DFT results

CrRh3 in Pm-3m, #221, biaxial ε_∥ = -2%, (001) plane by DFT (PBEsol) -> net magnetic moment 0.28 μB/atom
Rb2MgMnF6 in Fm-3m, spins ferromagnetic by TPSSh -> net magnetic moment 0.50 μB/atom
TaCo2Ni in I-4m2 by SOGGA -> net magnetic moment 0.40 μB/atom
CsFeF6 in R-3, #148 by DFT (PBEsol) -> net magnetic moment 0.38 μB/atom
SrCuCrS3 in P21/m, spins up-up-down-down by WC -> net magnetic moment 0.00 μB/atom
MnHg3Se4 in P-43m, spins alternating (110) planes by HSE06 hybrid DFT -> net magnetic moment 0.00 μB/atom
RuCu4Ag4 in I4/mmm, #139 by r2SCAN meta-GGA -> net magnetic moment 0.17 μB/atom
Ni4Cu3 in I4/mmm, #139 by r2SCAN meta-GGA -> net magnetic moment 0.32 μB/atom
Ag4Co in Ibam, #72, uniaxial strain ε = -0.75% along [100] by r2SCAN meta-GGA -> net magnetic moment 0.38 μB/atom
D019 Mn3Ge, uniaxial strain ε = -0.75% along [0001] by MS-PBEl -> net magnetic moment 2.45 μB/atom; vs experiment: unstrained Mn3Ge (D0_22, I4/mmm): saturation moment per atom = 0.23 μB (298 K, composition Mn3.4Ge)
Fe5Pt3 in I-4m2, #119 by DFT (PBEsol) -> net magnetic moment 1.84 μB/atom
PbMn2F6 in P-31m, #162, alternating spin-up and spin-down (11-20) planes by optB88-vdW -> net magnetic moment 0.00 μB/atom
Fe4Co2SiGe in P-4m2, +6.75% shear strain between [001] and [100] by DFT (PBEsol) -> net magnetic moment 1.23 μB/atom
Ti4CoCu8Al3 in P4/mmm, #123, under 16 GPa by r2SCAN meta-GGA -> net magnetic moment 0.30 μB/atom
TiAu2 in I4/mmm, #139, biaxial ε_∥ = +1.5%, (110) plane by SOGGA -> net magnetic moment 0.10 μB/atom
AgMnTiS4 in Imma, +3% biaxial strain in the (001) plane, other dimensions held by r2SCAN meta-GGA -> net magnetic moment 0.00 μB/atom
MnZrO3 in R3c, #161, biaxial ε_∥ = +1.5%, (0001) plane by DFT-LDA -> net magnetic moment 0.00 μB/atom
RaCrS2 in P4/nmm, #129, biaxial ε_∥ = +1.5%, (001) plane by r2SCAN meta-GGA -> net magnetic moment 1.00 μB/atom
CuSO4 in I-4 by HSE06 hybrid DFT (remark: doubtful: the cells may be in different spin or electronic states, so their differences needn't come from the stated change) -> net magnetic moment 0.17 μB/atom
Mn3Si in Pm-3n by HSE06 hybrid DFT -> net magnetic moment 3.00 μB/atom
Fe5CoRh2 in P4/mmm, #123 by HSE06 hybrid DFT -> net magnetic moment 2.38 μB/atom
Np2Rh2Sn in P4/mbm by PBEsol+SOC -> net magnetic moment 1.09 μB/atom
Fe3Pb in P6_3/mmc, #194 by DFT (PBEsol) -> net magnetic moment 1.77 μB/atom
W2FeB2 in P4/mbm, #127 by DFT (PBEsol) -> net magnetic moment 0.33 μB/atom